Calculated properties

the decomposition CHCHCHCHCHCCHCH* → CHCHCCHCH* + CHCHCH* on CuAl(001) in its η2 phase (Al/Cu-terminated, axes b < c < a) was studied in RPBE//rev-vdW-DF2 (remark: not checked against measurements), where its reaction energy with each species adsorbed separately equals -0.24 eV.
Within r2SCAN+rVV10, the band of the bend of OH bonded to Ga and In (the 2nd highest in wavenumber of 3 such; one mode per cell) at the reacting site after the step O-H* + O-SiH2(NEt2)* → (O)2SiH2* + HNEt2 (earlier: SiH2(NEt2)2 binds at O-H and loses NEt2 as HNEt2) on amorphous InGaZnO₄ surface carrying 6.9 × 10¹⁴ OH/cm² (1.2 nm² per periodic cell) (remark: not checked against measurements; one small patch, and a learned potential made the glass; the product may have lower forms) is found to have a per-cell infrared absorption intensity for light polarized normal to the surface of 42 km/mol.
Within optB86b-vdW on r2SCAN geometries, Re diffusion via vacancies in hexagonal TiB₂ (space group No. 191) (substitutional on the Ti site, paired with V_Ti) (remark: the same calculation in r2SCAN missed its lab check; may not be converged with the cell's size) is found to have an extrinsic diffusion activation energy (fixed vacancy concentration) of 6.14 eV.
The Ti-N pair (TiHf–NO) in monoclinic HfO₂ (charge 0, spin 1/2, on the O site with 3 Hf at a mean 2.08 Å, about C1 symmetry, nucleus: O with 3 Hf at 2.04 to 2.14 Å, 2.8 Å from the atom with the most spin) was studied in DD-PBE0 on HSE06 geometries (remark: this charge is never the stable one), where its ¹⁷O isotropic hyperfine coupling constant equals -5.94 MHz, its ¹⁷O dipolar hyperfine coupling T (A∥ = a_iso + 2T) equals -4.13 MHz, its ¹⁷O quadrupole coupling constant equals -0.62 MHz and its ∫(ρ↑ − ρ↓) dV over the atom's Voronoi cell equals 0.024 electrons.
Within PBEsol on r2SCAN geometries, Na diffusion via vacancies in orthorhombic MoN (space group No. 62) (on the Mo site, paired with a V_Mo, axes b < c < a) (remark: the same calculation in r2SCAN missed its lab check; the perfect host can distort, which makes this less sure; a structure wasn't relaxed in its final electronic state) is found to have an extrinsic diffusion activation energy (fixed vacancy concentration) of 2.85 eV.
Within optB86b-vdW, a bilayer of α-In2Se3-type Al2Te3 (fourfold side down) on α-In2Se3-type Al2Te3 (fourfold side up) sliding from AcBbA BaAcB to AcBbA CbBaC stacking (site order: bottom to top, uppercase = anion) (remark: not checked against measurements; sensitive to the choice of valence shells) is found to have an interlayer binding energy (in AcBbA CbBaC stacking) of 18.81 meV/Å² and a peak interlayer shear stress (out of AcBbA CbBaC stacking) of 323 MPa.
Within PBEsol on r2SCAN geometries, Zn diffusion via vacancies in tetragonal IrO₂ (space group No. 136) (substitutional on the Ir site, paired with V_Ir) (remark: not checked against measurements; a structure wasn't relaxed in its final electronic state; activation energies built on it missed their lab check) is found to have an energy barrier for migration parallel to [1-10] of 4.13 eV, an upper bound on the migration barrier within the (110) plane of 4.83 eV, an upper bound on the migration barrier for three-dimensional diffusion of 5.01 eV and a peak energy of the highest impurity–vacancy exchange step, measured from the most strongly bound impurity–vacancy pair of 2.08 eV.
Within HISS + transition-state theory with r2SCAN prefactors, H at an interstitial site in a-Ga₂O₃ (model 7 (180 atoms/cell)) (remark: a learned potential made the glass; the activation energy is too high, to judge by measurements) is found to have a lg(D / cm² s⁻¹) at 100 °C, Fermi level at EC, with trapping at charge -1 of -32.1 and a lg(D / cm² s⁻¹) at 200 °C, Fermi level at EC, with trapping at charge -1 of -25.5.
Within HSE06 + one-dimensional multiphonon theory, N at the O position (NO) in anatase (TiO₂) (total spin moment of 1 μB in the +2 charge state and 0 μB in the +1 charge state, with a metastable structure in the +1 charge state) (remark: one charge is never the lowest (negative U); it has rearranged away from the named sites; a lower electronic state was found; one vibration describes it poorly; other routes probably dominate; depends on where the coupling is taken; such values missed their lab check badly, and real capture can be far faster) is found to have a direct MPE electron capture cross section at 300 K (initial charge +2) of 4.7e-17 cm², a direct MPE electron capture cross section at 150 K (initial charge +2) of 4.3e-17 cm², a direct MPE electron capture cross section at 450 K (initial charge +2) of 4.6e-17 cm², an electron capture coefficient Cn at 300 K by direct multiphonon capture, initial charge state +2 of 5.9e-10 cm³/s and an activation energy of the electron capture cross-section near 300 K, charge state +2 of 0.00 eV.
Within r2SCAN ΔSCF on HSE06 geometries, an N atom (bonded to 3 Ga at 1.84 to 1.85 Å; 2.2 Å from the defect's centre; 6.3 Å into the GaN from the interface at the N face (000-1) of GaN) at a Ga vacancy (charge -2; spin moment 1 μB; 4.2 Å into the GaN from the interface at the N face (000-1) of GaN) in a stack of Al2O3 on GaN(0001) (remark: atoms' shifts narrowly missed their lab check; one small model of the interface; the glass has partly ordered; the mean of any spin-split line) is found to have a N 1s core-level shift relative to the mean binding energy inside defect-free GaN of -2.07 eV.
I at a vacancy trap site in cubic Pt (space group No. 225) (vacancies in thermal equilibrium, HI and H₂ partial pressures of 1 bar each, neglecting compound formation) was studied in PBEsol on rescaled r2SCAN geometries (remark: not checked against measurements; run without spin, though r2SCAN would give the crystal moments), where its log10 of the iodine solubility (atoms per host atom) at 100 °C equals -33.1, its log10 of the iodine solubility (atoms per host atom) at 400 °C equals -20.2 and its log10 of the iodine solubility (atoms per host atom) at 800 °C equals -14.2.
Within DD-RSH-CAM, Cr at the Ta position (CrTa) in B-Ta₂O₅ (space group No. 15) (remark: less sure for a partly filled d or f shell; this method missed its lab check) is found to have a (+1/-1) thermodynamic transition level above the valence band edge of 1.70 eV and a (+1/-1) thermodynamic transition level below the conduction band edge of 3.94 eV.
Within DFT (r2SCAN), the Ru-doped Σ13 (510)[001] symmetric tilt GB in fcc Cu (substitutional at Cu site, 3.07 solute atoms/nm²) (remark: the functionals differ on the solute's moment) is found to have a local magnetic moment on the Ru solute of 1.43 Bohr magnetons.
Be on Si's site in ZrSi2 (space group Cmcm) (the lowest of the inequivalent sites, rich limits set by the pure elements or spontaneous vacancies, ignoring other compounds) was studied in PBEsol on r2SCAN geometries (remark: not checked against measurements), where its Be impurity formation energy in the Zr-rich limit, referenced to bulk Be equals -0.93 eV and its Be impurity formation energy in the Si-rich limit, referenced to bulk Be equals 0.21 eV.
The band of the in-plane vibration of H bonded to three Ru (the lower in wavenumber of 2 such; one mode per cell) at the reacting site after the step C5H5* → C5H4* + H* (earlier: Cp is adsorbed alone) on bare Ru(0001) (1.0 nm² cell) was studied in r2SCAN+rVV10 (remark: not checked against measurements; the product may have lower forms), where its per-cell infrared absorption intensity for light polarized normal to the surface equals 0.0 km/mol.
Within RPBE ΔSCF on r2SCAN+rVV10 geometries, a Zn atom (bonded to 2 C, and to N of the surface) of intact adsorbed ZnMe2 on clean (100) surface of TiN (adsorbate coverage of 0.86 per nm²) (remark: not checked against measurements) is found to have a core-level Zn 2p3/2 binding-energy shift (relative to Zn bonded to 2 C in gaseous ZnMe2, after adding the adsorbate-free surface's work function) of -3.92 eV.